{"formula": "Ga3AlNP3", "sg": "Amm2", "xc": "DFT-r2SCAN", "B0 [GPa]": 103}
{"formula": "InGa5BP7", "sg": "R3m", "xc": "GW (G0W0 from HSE06)", "computed electronic band gap [eV]": 0.99}